Simulation summary

α-cristobalite SiO2(101) surface with 4.9 single silanol groups per nm², band of the Hf-O stretch of OH bonded to Hf (one mode per cell) at the reacting site after the step Hf-O-H* + SiH3(NiPr2) → Hf-O-SiH3* + HNiPr2 (earlier: HfCl4 binds at O-H and loses Cl as HCl, then H2O replaces the grafted group's Cl with OH, releasing HCl (three times)), lateral cell size 1.6 nm²
functional: DFT (PBEsol)
remark: not checked against measurements; the product may have lower forms; less sure, as it couples to atoms that were held; rough, from few k-points
total in-plane IR intensity per cell (both components added): 230 km/mol

H/Si(001)-(2×1) (fully covered apart from the reacting sites), band of the symmetric Si-H stretch of SiH3 bonded to Si (2 modes per cell) at the reacting site after the step Si2H6(g) → SiH3* + SiH3* (at the two atoms of one dimer (bare Si and bare Si)), lateral cell size 2.4 nm²
functional: rev-vdW-DF2
remark: not checked against measurements; the product may have lower forms
out-of-plane IR intensity per cell: 40 km/mol